First-principles data

When Y₃AlO₆ (R3, rhombohedral) (under 6 GPa) is calculated with AM05 (remark: doubtful), the hole eff. mass (directional harmonic avg.) is 2.078 m₀.

When BAl₄AsSb₄ (Imm2, orthorhombic) is calculated with mBJ, the hole eff. mass (directional harmonic avg.) is 0.352 m₀.

We ran LDA on C₆H₁₂O₆Re₂S₂ (P1̄, triclinic) (under 4 GPa) and found that its hole eff. mass (directional harmonic avg.) is 3.346 m₀.

When SrCaMoO₅ (P1, triclinic) is calculated with PBEsol (remark: doubtful), the hole eff. mass (directional harmonic avg.) is 2.869 m₀.